Benchmark for BaGeOS2 (P212121)

Density. Calculations give 3.95 g/cm³ with r²SCAN+rVV10 and 3.63 g/cm³ with GGA-PBE. Measurements give 3.848 g/cm³ (orthorhombic, calculated from X-ray cell) and 3.925 g/cm³ (orthorhombic, calculated from X-ray cell).